Crystal  Space group  Theory  Computed E_g [eV]
LiNb8O14  Pmc21  DFT-r2SCAN  0.00
In2ZnPbO6  R3, No. 146  an optimally tuned hybrid with spin-orbit coupling  2.06
TaZr3N2  P2_1/m, No. 11  DFT-HSE06  0.00
AlAg2BS4  I-4, No. 82  DD-r²SCANH with spin-orbit coupling  3.65
Mo8AlGa7O32  Fmm2, No. 42  r²SCAN+U  2.18
Sn3Cd6K2  P-62m, No. 189  r²SCAN+rVV10  0.00
scheelite-type LaAsO4  -  DFT-HSE06  6.28
SnCdRb2Te4  I-42m, No. 121  DFT-HSE06  1.59